compound	symmetry	theory	result
LaNiSi	No. 198	DFT (r2SCAN)	average QTAIM charge of La 1.43 e; average QTAIM charge of Ni -1.01 e; average QTAIM charge of Si -0.41 e
KGa(SeO$_{4}$)$_{2}$	No. 12	DFT (r2SCAN)	m*$_{h}$,b 1.6 m_e; effective mass of holes in a direction inclined at 7° to [10−1] 3.3 m_e; effective mass of holes in a direction inclined at 5° to [101] 16 m_e
BaNi$_{2}$Cu$_{3}$	No. 63	DFT (r2SCAN)	plasma frequency ω$_{p}$ 2.76 eV; root-mean-square Fermi velocity 2.60 ×10⁵ m/s; ρ$_{0}$ × λ 18.0 ×10⁻¹⁶ Ω m²; lowest Drude plasma frequency 1.89 eV; largest principal plasma frequency 3.31 eV; electrical resistivity times electron mean free path (ρ·λ) for transport along the best axis 13.3 ×10⁻¹⁶ Ω m²
BiTaTe$_{2}$	No. 1	r²SCAN+rVV10	average QTAIM charge of Bi 0.21 e; average QTAIM charge of Ta 1.06 e; average QTAIM charge of Te -0.64 e
As2Po	P-3m1	r²SCAN+rVV10	E$_{form}$ 0.1 eV/atom
La2Mg4NiIr	Amm2	DFT (r2SCAN)	C$_{11}$ 80.5 GPa; C$_{12}$ 57.7 GPa; C$_{13}$ 31.9 GPa; C$_{22}$ 80.5 GPa; C$_{23}$ 50.9 GPa; C$_{33}$ 92.7 GPa
Ba2Ag2SeSF2	P4mm	DFT (r2SCAN)	d$_{NN}$(Ba–F) 2.64 Å; d$_{NN}$(Ag–S) 2.69 Å; d$_{NN}$(Ag–Se) 2.77 Å
La$_{3}$RhAg$_{2}$In$_{3}$	No. 189	DFT (r2SCAN)	mean Bader atomic volume of lanthanum 24.2 Å3; mean Bader atomic volume of rhodium 23.5 Å3; mean Bader atomic volume of silver 27.3 Å3; mean Bader atomic volume of indium 25.2 Å3
Ag$_{3}$Te$_{2}$S	No. 63	r²SCAN+rVV10	N(E$_{F}$) 0.29 per eV per atom
YAuAl	No. 189	DFT (r2SCAN)	interband contribution to ε$_{2}$ at 0.5 eV 15; interband contribution to ε$_{2}$ at 0.75 eV 21; interband contribution to ε$_{2}$ at 1 eV 30; interband contribution to ε$_{2}$ at 1.25 eV 33; interband contribution to ε$_{2}$ at 1.5 eV 29; interband contribution to ε$_{2}$ at 2 eV 18
Sr$_{4}$AsSe$_{2}$I	No. 10	r²SCAN+rVV10	m*$_{DOS}$ (electrons) 0.51 m_e; N$_{C}$ (300 K) 9.1e+18 cm⁻³; energy separation to the next conduction band 1.09 eV; hole effective mass m$_{h}$* 0.66 m_e; hole density-of-states effective mass 1.0 m_e; hole effective density of states (Nv) at 300 K 2.6e+19 cm⁻³
NbFeB$_{2}$	No. 62	DFT (r2SCAN)	C$_{44}$ 214 GPa; C$_{55}$ 152 GPa; C$_{66}$ 216 GPa
Ag$_{5}$Au$_{4}$Ga	No. 2	DFT (r2SCAN)	orbital-resolved DOS at E$_{F}$ for Ag 4d (eV⁻¹ per Ag atom) 0.046; orbital-resolved DOS at E$_{F}$ for Au 5d (eV⁻¹ per Au atom) 0.081; orbital-resolved DOS at E$_{F}$ for Ga 4s (eV⁻¹ per Ga atom) 0.12; orbital-resolved DOS at E$_{F}$ for Ga 4p (eV⁻¹ per Ga atom) 0.49
pyrochlore lanthanum hafnate	No. 227	r²SCAN with spin–orbit coupling	energy separation between the VBM and the split-off band 0.19 eV; spin splitting ΔE$_{VB}$ 0.00 meV; valence-band spin-splitting strength α$_{v}$ 0.00 eV Å; conduction band spin-splitting energy 0.00 meV; conduction-band spin-splitting coefficient α 0.00 eV Å
Sc$_{8}$IrGa$_{3}$	No. 186	DFT (r2SCAN)	mean Bader atomic volume of scandium 13.1 Å3; mean Bader atomic volume of iridium 38.3 Å3; mean Bader atomic volume of gallium 34.4 Å3
KBaPb$_{4}$	No. 216	DFT (r2SCAN)	shortest Pb–Pb bond length 3.33 Å; d$_{NN}$(Ba–Pb) 3.93 Å; d$_{NN}$(K–Pb) 3.93 Å
Y6NS5	C2/m	DFT (r2SCAN)	plasma frequency ω$_{p}$ 4.16 eV; root-mean-square Fermi velocity 6.15 ×10⁵ m/s; ρ$_{0}$ × λ 18.2 ×10⁻¹⁶ Ω m²; lowest Drude plasma frequency 3.54 eV; largest principal plasma frequency 4.47 eV; electrical resistivity times electron mean free path (ρ·λ) for transport along the best axis 16.3 ×10⁻¹⁶ Ω m²
Y2ScAg3	P4/mmm	DFT (r2SCAN)	number of electrons in occupied 4d states per Y atom 2.2; band center ε_4d − E$_{F}$ of occupied Y states -1.92 eV; number of electrons in occupied 3d states per Sc atom 1.8; band center ε_3d − E$_{F}$ of occupied Sc states -1.70 eV; number of electrons in occupied 4d states per Ag atom 9.7; band center ε_4d − E$_{F}$ of occupied Ag states -5.28 eV
Y$_{2}$Ru$_{3}$Ir	No. 166	DFT (r2SCAN)	DOS at E$_{F}$ with SOC 0.82 per eV per atom; binding energy per atom relative to free atoms (SOC included) 5.94 eV/atom
Pd$_{8}$Cu$_{3}$	No. 12	DFT (r2SCAN)	ρ × λ (worst axis) 15.4 ×10⁻¹⁶ Ω m²; current spin polarisation P 36 %
ScCrPoO$_{6}$	No. 163	hybrid DFT (HSE06)	calculated minimum direct band gap 1.69 eV; calculated E$_{gap}$ with SO coupling 1.68 eV
Sr$_{7}$Ca$_{2}$	No. 189	DFT (r2SCAN)	volume per atom 54 Å³ per atom
TlV5S8	Cm	r²SCAN shifted to the HSE06 gap	b-axis refractive index at 589 nm 3.08; RI at 589 nm (22° from the c axis) 3.33; RI at 589 nm (vibration direction 37° from a) 3.73
Cs$_{3}$PdBr$_{5}$	No. 127	r²SCAN+rVV10	mean Bader atomic volume of cesium 38.8 Å3; mean Bader atomic volume of palladium 25.2 Å3; mean Bader atomic volume of bromine 40.7 Å3
Cs$_{3}$ScBi$_{2}$	No. 72	r²SCAN with spin–orbit coupling	spin splitting ΔE$_{VB}$ 0.00 meV; valence-band spin-splitting strength α$_{v}$ 0.00 eV Å; conduction band spin-splitting energy 0.00 meV; conduction-band spin-splitting coefficient α 0.00 eV Å
Mn$_{2}$Pd$_{8}$Zn	No. 12	DFT (r2SCAN)	N(E$_{F}$) 0.48 per eV per atom
Rb$_{2}$K$_{2}$HgP$_{2}$	No. 166	hybrid DFT (HSE06)	calculated minimum direct band gap 1.64 eV; calculated E$_{gap}$ with SO coupling 1.53 eV; calculated lowest direct bandgap including spin-orbit interaction 1.62 eV
MnPd$_{6}$Au$_{2}$	No. 2	DFT (r2SCAN)	plasma frequency ω$_{p}$ 4.11 eV; root-mean-square Fermi velocity 3.94 ×10⁵ m/s; ρ$_{0}$ × λ 14.0 ×10⁻¹⁶ Ω m²; lowest Drude plasma frequency 3.53 eV; largest principal plasma frequency 4.51 eV; electrical resistivity times electron mean free path (ρ·λ) for transport along the best axis 12.5 ×10⁻¹⁶ Ω m²
CaZnSnO$_{4}$	No. 74	DFT (r2SCAN)	magnitude of e²qQ/h at the Zn site 16.4 MHz; position of the highest-frequency peak in the zinc NQR spectrum 4.70 MHz; electric field gradient V$_{zz}$ at Sn -9.92 ×10²¹ V/m²; η$_{Q}$(Sn) 0.85
NiIrSi$_{2}$	No. 25	DFT (r2SCAN)	interband contribution to ε$_{2}$ at 0.5 eV 3.4; interband contribution to ε$_{2}$ at 0.75 eV 7.8; interband contribution to ε$_{2}$ at 1 eV 17; interband contribution to ε$_{2}$ at 1.25 eV 19; interband contribution to ε$_{2}$ at 1.5 eV 17; interband contribution to ε$_{2}$ at 2 eV 16
NiSiAsP$_{2}$	No. 8	DFT (r2SCAN)	electric field gradient V$_{zz}$ at Ni 3.05 ×10²¹ V/m²; η$_{Q}$(Ni) 0.42; magnitude of e²qQ/h at the Ni site 11.9 MHz; position of the highest-frequency peak in the nickel NQR spectrum 6.14 MHz; electric field gradient V$_{zz}$ at Si -3.23 ×10²¹ V/m²; η$_{Q}$(Si) 0.10
Li2Pd3Ge	P-3m1	DFT (r2SCAN)	CIELAB lightness L* 79; colour parameter a* 4; CIELAB b* 7; C* 8